DFT results

hybrid DFT (HSE06) predicts that the Ru-Ni compound RuNi5 [Amm2, orthorhombic] has a calculated band gap of 0.00 eV.

DFT (r2SCAN) gives YAgAl2 [C2/m] a lattice constant a of 9.618 Å, a lattice constant b of 5.553 Å and a lattice constant c of 9.327 Å.

DFT (r2SCAN) gives a (10-10) slab of MAX-phase Ti2GaC (5.3 Å film) a surface energy of 2.56 J/m2.

SevenNet-l3i5 (machine-learned potential) predicts that a (10-10) slab of hafnium aluminum arsenide (Hf6AlAs2) [P-62m, hexagonal] (12.5 Å film) has a surface energy of 1.12 J/m2.

SG4 gives a Br-for-N substitution in w-aluminum nitride (1 in 36) a substitution energy of 8.50 eV.

HSE06+D3 gives a nanosheet of SnSSe [P2/m, monoclinic] (2 layers) an ionization energy of 6.72 eV.

SG4 predicts that Y substituting for Sc (next to 3 Se and 3 Te) in Sc3Te2Se2 [P-1] (1 in 12) (remark: doubtful: it includes the strain energy of another functional's geometry) has a substitution energy of -0.28 eV.

HISS gives neutral O at an interstitial site in Ni-Ga-Sn compound NiGaSn [F-43m, cubic] (24-atom cell) a density of states within about 0.4 eV of the Fermi level of 0.306 states/eV per atom.

DFT (r2SCAN) gives a (10-11) slab of hexagonal germania (10.3 Å film) an ionization energy of 7.82 eV.

DFT-PBEsol gives Y3NiIn3Sn2 [P-62m] a density of states within about 0.2 eV of the Fermi level of 0.573 states/eV per atom.

DFT (r2SCAN) predicts that ordered Ba1.5Ca0.5SrFeO6 [P-4, tetragonal] has a calculated band gap of 0.20 eV.

DFT-PBEsol gives potassium rubidium silver oxide (K2RbAg3O6) [P2/m, monoclinic] (remark: doubtful) a mean electronic relative permittivity of 4.998 and a long-wavelength refractive index (mean over directions) of 2.236.